According to PBE force theorem, H1 O2 Sr1 V1 [P4/mmm] (transition: Néel) has a Curie–Weiss temperature from the magnetic force theorem of -395 K, an energy width of the spin-wave dispersion within the force-theorem approach of 164 meV and a spin-wave velocity c from force-theorem calculations of 38.2 km s⁻¹.
According to r2SCAN+U+rVV10, beryllium diiodide (BeI2) [P4_2/nmc] has a net magnetization of 0.00 μB per atom.
At the G0W0 from r2SCAN level, Zn3HfTaN5 (zinc hafnium tantalum nitride) [P2_1] (start: r²SCAN) shows a minimum direct G0W0 band gap (r2SCAN starting point) of 4.10 eV and an offset of the smallest direct gap above the band gap in G0W0 starting from r2SCAN of 0.50 eV.
According to DFT-r2SCAN, YNiSi (yttrium nickel silicide) [P-6m2] has a computed energy gap of 0.00 eV.
At the DFT-r2SCAN level, BaSrRu2O6 (barium strontium ruthenium oxide) [I4/mmm] shows a maximum local magnetic moment of 1.12 Bohr magnetons, a saturation magnetic polarisation Js of 0.37 T, an abs(P(EF)) of 85 % and an energy advantage of parallel spin alignment over the best alternative arrangement of 85 meV per magnetic atom.
According to r2SCAN+rVV10, Hf1 Na2 O6 Te1 [R-3] has a cell volume per atom of 11.8 A^3/atom.
According to DFT-HSE06, dilithium disulfide (LiS) [I4/mcm] has a cell volume per atom of 20.6 A^3/atom.
At the DFT-r2SCAN level, intermetallic Ba3Al7 [Cmcm] shows a net magnetization of 0.00 μB per atom.
At the DFT-r2SCAN level, ZnMn2O3 [P-3m1] shows a mass per unit volume of 5.93 g/cm3, an energy relative to competing phases of 63 meV atom⁻¹ and an E_coh of 4.49 eV atom⁻¹.
At the DFT-PBE level, intermetallic GdMg3 [Pm-3m] shows a net magnetization of 0.00 μB per atom.
According to DFT-r2SCAN, vanadium(III) oxyfluoride (VOF) [P2_1/c] (remark: the magnetic order is undecided) has a maximum local magnetic moment of 1.53 Bohr magnetons, a saturation magnetic polarisation Js of 0.72 T, an abs(P(EF)) of 100 % and an energy advantage of parallel spin alignment over the best alternative arrangement of 2 meV per magnetic atom.
According to DFT-r2SCAN, intermetallic LuMn6Sn6 [P6/mmm] has a mass per unit volume of 8.17 g/cm3, an energy relative to competing phases of 1 meV atom⁻¹, an E_coh of 3.49 eV atom⁻¹ and a D(EF) of 0.51 per eV per atom.
According to DFT-r2SCAN, Ir2VGa [Fm-3m] has a maximum local magnetic moment of 1.70 Bohr magnetons, a saturation magnetic polarisation Js of 0.00 T, an abs(P(EF)) of 0.0 % and an energy advantage of parallel spin alignment over the best alternative arrangement of -20 meV per magnetic atom.
According to DFT-PBE, MoAl5 [P6322] has an incompressibility of 120 GPa.
At the DFT-PBE level, titanium(II) fluoride (TiF2) [Fm-3m] shows an incompressibility of 107 GPa.
At the DFT-r2SCAN level, Na3Sc2F9 (sodium scandium fluoride) [R32] shows an enthalpy of formation of -3.63 eV atom⁻¹.
According to DFT-r2SCAN, SrAlGe (strontium aluminum germanide) [P6_3/mmc] has an incompressibility of 52 GPa.
According to DFT-r2SCAN, Co6H (cobalt hydride) [P-31m] has an enthalpy of formation of 0.04 eV atom⁻¹.
According to DFT-r2SCAN, intermetallic Y2MgGa2 [P4/mbm] has a cell volume per atom of 23.3 A^3/atom.
According to r2SCAN+D4, Br2 Mo1 S2 V1 [Imm2] has a cell volume per atom of 20.5 A^3/atom.
According to r2SCAN+D4, I2 Te2 Zr1 [Cm] has a cell volume per atom of 39.9 A^3/atom.
According to DFT-r2SCAN, CaReO3 (calcium rhenium oxide) [Pnma] has a maximum altermagnetic spin splitting of 0.18 eV, a mean altermagnetic band splitting of 0.017 eV and an energy by which the lowest altermagnetic ordering is favored over its best non-AM competitor of 46.4 meV per magnetic atom.
According to DFT-r2SCAN, MnRhN (manganese rhodium nitride) [P4/mmm] has a cell volume per atom of 11.0 A^3/atom.
At the DFT-PBE level, V7Pd [Im-3m] shows a cell volume per atom of 13.6 A^3/atom.
At the AFQMC on cohesion (with the RPA's size correction) level, As3 Sb1 [R3] shows an AFQMC cohesive energy of 2.79 eV atom⁻¹ and a relative correlation contribution to the cohesive energy of 85 %.
According to DFT-r2SCAN, Fe2WN3 [P-6m2] has a mass per unit volume of 9.67 g/cm3, an E_coh of 5.53 eV atom⁻¹ and a D(EF) of 0.136 per eV per atom.
As measured, Cd(OH)2 (phase not stated) has a density of 4.79 g/cm³ (288 K, listed as trigonal or amorphous). According to r2SCAN+D4, cadmium dihydroxide (Cd(OH)2) [Imm2] has a mass per unit volume of 4.84 g/cm3 and an energy relative to competing phases of 77 meV atom⁻¹.
At the DFT-HSE06 level, trilithium niobate (Li3NbO4) [Pmn2_1] shows a computed energy gap of 6.94 eV.
According to r2SCAN+rVV10, CdRh2Se4 (cadmium rhodium selenide) [Fd-3m] has an enthalpy of formation of -0.57 eV atom⁻¹.
At the r2SCAN+rVV10 level, Br5 C1 La3 [C2/c] shows a net magnetization of 0.00 μB per atom.
Measurements on Ir1 P1 Se1 (P213) find a density of 10.3 g/cm³ (pyrite type, 298 K, ordered, X-ray density). According to rev-vdW-DF2, Ir1 P1 Se1 [P2_13] has a mass per unit volume of 10.05 g/cm3 and an energy relative to competing phases of 15 meV atom⁻¹.
At the DFT-HSE06 level, Cu2ThSe3 (copper thorium selenide) [Cmcm] shows a computed minimum vertical gap between the valence and conduction bands of 2.50 eV, a mass per unit volume of 6.44 g/cm3 and an energy relative to competing phases of 13 meV atom⁻¹.